DFT results

dissociation of adsorbed CH2CHCCH into adsorbed CHCHCCH and H on Mo(110) by rev-vdW-DF2 (remark: this method missed its lab check) => barrier height from the adsorbed reactant to the transition state 0.51 eV, transition-state level on the energy profile, with the gas-phase reactant as zero -4.40 eV